DFT results

At the ωB97M-V without VV10//ωB97X-D3(BJ) level, gaseous GaMe(NMe3) (name: methyl(trimethylamine)gallium) (remark: not checked against measurements) shows a mean static electronic polarisability of 16.0 Å3.

At the ωB97M-V without VV10//ωB97X-D3(BJ) level, gaseous La(OH)3 (name: trihydroxolanthanum) (remark: not checked against measurements) shows a mean static electronic polarisability of 8.17 Å3.

At the ωB97M-V without VV10//ωB97X-D3(BJ) level, gaseous Pd(OH) (name: hydroxopalladium) (remark: not checked against measurements) shows a mean static electronic polarisability of 5.06 Å3.

According to ωB97M-V without VV10//ωB97X-D3(BJ), gaseous WFCl5 (name: pentachlorofluorotungsten) (remark: not checked against measurements) has a mean static electronic polarisability of 18.9 Å3.

According to ωB97M-V without VV10//ωB97X-D3(BJ), gaseous CHFBr (name: bromofluoromethyl radical) (remark: not checked against measurements) has a mean static electronic polarisability of 5.46 Å3.

According to ωB97M-V without VV10//ωB97X-D3(BJ), gaseous SnCl4 (name: tin tetrachloride) (remark: not checked against measurements) has a mean static electronic polarisability of 13.8 Å3.

At the ωB97M-V without VV10//ωB97X-D3(BJ) level, gaseous EtSH (name: ethanethiol) (remark: not checked against measurements) shows a mean static electronic polarisability of 7.36 Å3.

According to ωB97M-V without VV10//ωB97X-D3(BJ), gaseous InMe3(py) (name: trimethyl(pyridine)indium) (remark: not checked against measurements) has a mean static electronic polarisability of 21.2 Å3.

At the ωB97M-V without VV10//ωB97X-D3(BJ) level, gaseous IrClBr3 (name: tribromochloroiridium) (remark: not checked against measurements; a ground state's spin is unsure) shows a mean static electronic polarisability of 19.5 Å3.

According to ωB97M-V without VV10//ωB97X-D3(BJ), gaseous HfCp(OMe)2 (name: (cyclopentadienyl)dimethoxohafnium) (remark: not checked against measurements) has a mean static electronic polarisability of 20.0 Å3.

According to ωB97M-V without VV10//ωB97X-D3(BJ), gaseous Hf(NEtMe)2 (name: bis(ethylmethylamido)hafnium) (remark: not checked against measurements) has a mean static electronic polarisability of 25.8 Å3.

At the ωB97M-V without VV10//ωB97X-D3(BJ) level, gaseous AsCl2(NHMe) (name: dichloro(methylamino)arsine) (remark: not checked against measurements) shows a mean static electronic polarisability of 12.1 Å3.

At the ωB97M-V without VV10//ωB97X-D3(BJ) level, gaseous HBr (name: hydrogen bromide) (remark: not checked against measurements) shows a mean static electronic polarisability of 3.60 Å3.

At the ωB97M-V without VV10//ωB97X-D3(BJ) level, gaseous Si(OEt)4 (name: tetraethoxysilane (TEOS)) (remark: not checked against measurements) shows a mean static electronic polarisability of 20.2 Å3.

According to ωB97M-V without VV10//ωB97X-D3(BJ), gaseous MoCl(OMe) (name: chloro(methoxo)molybdenum) (remark: not checked against measurements) has a mean static electronic polarisability of 11.8 Å3.

At the ωB97M-V without VV10//ωB97X-D3(BJ) level, gaseous Zn(OSiMe3) (name: (trimethylsiloxo)zinc) (remark: not checked against measurements) shows a mean static electronic polarisability of 14.7 Å3.